Simulation summary

- Si2AsN3 (P21): rev-vdW-DF2 (remark: doubtful: it includes the strain energy of another functional's geometry) formation energy from the elements -0.2 eV per atom
- Zn4SSeTe2 (I-42m): PET-OMAD-S (machine-learned potential) formation energy from the elements -0.5 eV per atom